cubic cesium silver antimony chloride
functional: PBE0@PBE
calculated band gap: 2.98 eV

trigonal Zn$_{3}$Cd$_{3}$Mg$_{2}$O$_{8}$ in P3m1, trigonal, under uniaxial strain of -1.2% in the [0001] direction
functional: PBEsol
lattice constant a: 3.371 Å
lattice constant c: 21.78 Å
density: 5.502 g/cm³
mean distance to the nearest neighbour: 2.001 Å
shortest distance from Zn to its first shell of neighbours: 1.946 Å
longest distance from Zn to its first shell of neighbours: 2.021 Å

triclinic V$_{6}$NiMn$_{2}$O$_{18}$ in P-1, triclinic
functional: PBE+U
magnetic moment: 0.44 μB per atom

layered α-lithium metaaluminate, -0.5% equibiaxial strain in (0001)
functional: HSE06@PBE
calculated band gap: 8.47 eV

TaZrCN in Pmm2, at 4 GPa
functional: revPBE
volume: 12.1 Å³ per atom

monoclinic GaInS$_{3}$ in Cm, monoclinic
functional: LDA
electron effective mass: 0.17 electron masses

monoclinic SnCO$_{4}$ in P2$_{1}$, monoclinic
functional: PBEsol
mean distance from the Sn site to its 4 nearest neighbours: 2.027 Å

cubic BaTiO3 in Pm-3m
functional: HSE03
calculated band gap: 2.91 eV
experiment: band gap 3.41 eV (thermal gap from high-temperature equilibrium conductivity (above 600 C), conductivity minimum vs PO2)